First-principles data

- a single Al adatom on diamond(111), with one H on each top C atom: r2SCAN+rVV10 (remark: a lower point lies beside this saddle) distance to the nearest H atom (at the easiest hop's saddle) 2.66 Å, height above the clean surface's outermost atom (at the easiest hop's saddle) 2.36 Å, Bader charge (at the easiest hop's saddle) 0.03 e, magnitude of its Hirshfeld spin moment (at the easiest hop's saddle) 0.85 μB